Computed values

PBE0-D3(BJ)//ωB97X-D3(BJ) predicts that the gas-phase ion-pair formation e⁻ + S(OiPr)2 → S(OiPr)⁻ + OiPr⁺ (rearranged) + e⁻ (remark: not checked against measurements) has a minimum energy thermochemically required for the reaction at 0 K of 6.75 eV.
B2GP-PLYP-D3(BJ)//ωB97X-D3(BJ) gives the gas-phase dissociative electron attachment e⁻ + Hf(iPr)(NMe2)3 → Hf(iPr)(NMe2)2 + NMe2⁻ (remark: not checked against measurements) a minimum energy thermochemically required for the reaction at 0 K of 3.90 eV.
PBE0-D3(BJ)//ωB97X-D3(BJ) predicts that the gas-phase dissociative ionization e⁻ + SeCl(OSiMe3) → SeCl⁺ + OSiMe3 + 2 e⁻ (remark: not checked against measurements) has a minimum energy thermochemically required for the reaction at 0 K of 12.04 eV.
CCSD(T)//ωB97X-D3(BJ) gives the gas-phase ion-pair formation e⁻ + ScCl2(OiPr) → ScCl2⁻ + OiPr⁺ (rearranged) + e⁻ (remark: not checked against measurements; spin-contaminated) a minimum energy thermochemically required for the reaction at 0 K of 9.53 eV.
CCSD(T)//ωB97X-D3(BJ) gives dissociative ionization of gas-phase SnCl3(O2CH) by electron impact to give SnCl2(O2CH)⁺ + Cl + 2e⁻ (remark: not checked against measurements) a minimum energy thermochemically required for the reaction at 0 K of 11.41 eV.
PBE0-D3(BJ)//ωB97X-D3(BJ) predicts that the gas-phase dissociative electron attachment e⁻ + YCl2(OSiMe3) → YCl2 + OSiMe3⁻ (remark: not checked against measurements) has a minimum energy thermochemically required for the reaction at 0 K of 2.90 eV.
CCSD(T)//ωB97X-D3(BJ) predicts that the gas-phase ion-pair formation e⁻ + Mg(OH)(OtBu) → Mg(OtBu)⁺ (rearranged) + OH⁻ + e⁻ (remark: not checked against measurements) has a minimum energy thermochemically required for the reaction at 0 K of 10.00 eV.
r2SCAN-D4//ωB97X-D3(BJ) gives the gas-phase dissociative electron attachment e⁻ + TiH(iPr)3 → TiH(iPr)2⁻ (rearranged) + iPr (remark: not checked against measurements) a minimum energy thermochemically required for the reaction at 0 K of 1.81 eV.